DFT results

[r2SCAN with spin–orbit coupling] half-Heusler BiCuMg, hole transport (remark: The undoped crystal's own electrons and holes change the coefficient by 10 μV/K or more up to 10²¹ per cm³ at 300 K, up to 10²¹ at 600 K and up to 10²¹ at 900 K, and the second set's often at heavier doping and lower temperature too. Those values, of which some even have their sign reversed, hang on the overlap, and on giving electrons and holes the same relaxation time. r2SCAN can close a real gap. HSE06 gives these bands no gap): Seebeck coefficient at 900 K (doping 1e+18 per cm³) = -10 μV/K, Seebeck coefficient at 900 K (doping 1e+19 per cm³) = -10 μV/K, Seebeck coefficient at 900 K (doping 1e+20 per cm³) = -9 μV/K, Seebeck coefficient at 900 K (doping 1e+21 per cm³) = -1 μV/K
[r2SCAN+U+rVV10] Cr₂MnO₈ (space group P-3): percent change of axes for 1 percent of volume (a) = 0.25, percent change of axes for 1 percent of volume (c) = 0.50
[r2SCAN+U and HSE06] BiNi2ScO6 (space group R3): static dielectric constant = 13.4
[r2SCAN+rVV10] hexagonal zinc indium sulfide (space group P-3m1): highest phonon frequency = 397 cm-1, mean phonon frequency = 193 cm-1, Debye temperature of the mean phonon frequency = 370 K, widest phonon gap = 0 cm-1, zero point energy = 35.9 meV/atom, isochoric specific heat at 298 K = 0.377 J/(g K)